bare (101) surface of anatase TiO2, surface Ti atom (bonded to 5 O, and to F of the adsorbate; 0.8 Å below the adsorbate-free surface's top heavy atom) beside intact adsorbed hexafluoroacetylacetone (enol), at a coverage of 0.86/nm²
functional: PBEsol ΔSCF on r²SCAN+rVV10 geometries
remark: its lab check passed, but had no case like this; at best metastable, as a reacted form is lower; less sure, as electrons probably drifted into a level that the hole pulls down; less sure for a transition metal in a compound
ΔBE(Ti 2p3/2) vs. the substrate peak: -0.19 eV